Computed values

r²SCAN run on Ti-doped InGaZnO₄ (R3m, 25% of Zn sites substituted, 3.1×10²¹ cm⁻³), crystal with Ga and Zn in separate layers, periodic array of neutral dopants, at the undoped r2SCAN lattice, site symmetry m (remark: not checked against measurements; another form is close in energy, and other methods may prefer it) finished: mean bond distance between the titanium atom and its first neighbours = 2.018 Å, distance from Ti to its closest neighboring atom = 1.900 Å, longest Ti nearest-neighbor bond length = 2.240 Å, off-centre displacement of titanium = 0.14 Å, total magnetic moment per dopant = 1.04 μ_B, average first-shell distance around the replaced atom in the undoped lattice = 1.987 Å
r²SCAN run on rutile GeO₂ (P42/mnm) doped with Ti on 6.25% of the Ge sites (2.2×10²¹ cm⁻³), periodic array of neutral dopants, at the undoped r2SCAN lattice, site symmetry mmm (remark: not checked against measurements) finished: mean bond distance between the titanium atom and its first neighbours = 1.935 Å, distance from Ti to its closest neighboring atom = 1.925 Å, longest Ti nearest-neighbor bond length = 1.954 Å, off-centre displacement of titanium = 0.00 Å, average first-shell distance around the replaced atom in the undoped lattice = 1.888 Å